First-principles data

compound	space group	case	functional	remark	specific surface energy [J/m²]
AlB2-type NbB2	-	(11-22) surface	r2SCAN	-	2.02
Mg5Te4S	No. 119	(101) surface	r²SCAN+rVV10	-	0.56
Sn2Zn3P4Te	No. 22	(053) surface	r²SCAN+rVV10	-	0.87
Co7ZnB4	Amm2	(011) surface	r2SCAN	-	2.67
RhIrSe3	P21/c	(111) surface	r²SCAN+rVV10	-	1.19
Ta2B2C	R-3m	(01-15) surface	r2SCAN	-	1.76
Cu3Li	No. 221	(111) surface	r2SCAN	-	1.21
OsRe2W3Ti2	No. 166	(02-21) surface	r2SCAN	-	3.62
Mg2PdZnGe2	P-4m2	(001) surface	r2SCAN	-	0.79
HgMgSb4	No. 22	(100) surface	r²SCAN+rVV10	-	0.42
ReTi2Si	No. 40	(011) surface	PBEsol	-	2.35
Ga4LaCa	No. 191	(11-24) surface	r²SCAN+rVV10	-	1.25
NOPF6	No. 4	(11-1) surface	r²SCAN+rVV10	-	0.20
Ag2WSe4	I-42m	(001) surface	r²SCAN+rVV10	-	0.17
Nb4SnTi4Pb2Ba4O24	No. 111	(102) surface	r2SCAN	perhaps lowered by a distortion	1.07
Rb2HfO3	Cmce	(001) surface	r2SCAN	-	0.34